1. V_N defect in the interface region of a-Al2O3 on a-Si3N4, 1.8 Å into the amorphous Si3N4 from interface 2, at a site bonded to 3 Si: HSE06 (remark: one site in one model; this method missed its lab check) vertical CTL (0 → -1) referenced to the VBM of a-Si3N4 3.77 eV, ionic relaxation energy in charge state -1 after a vertical transition from charge state 0 0.85 eV, vertical CTL (-1 → 0) referenced to the VBM of a-Si3N4 1.81 eV, ionic relaxation energy in charge state 0 after a vertical transition from charge state -1 1.11 eV, ΔQ between the relaxed geometries of charge states 0 and -1 2.4 amu^½ Å